Compound & Symmetry & Case & Method & Result \\
\hline
TaSiCSn & P3m1 & - & GGA-PBEsol & volume 16 Å³ per atom \\
Pd$_{6}$GeSi$_{2}$ & P$\bar{6}$2m & uniaxial ε_[11$\bar{2}$0] = +1.5%, ε$_{⊥}$ = 0 & LAK & density of states within about 0.2 eV of the Fermi level 0.243 states/eV per atom \\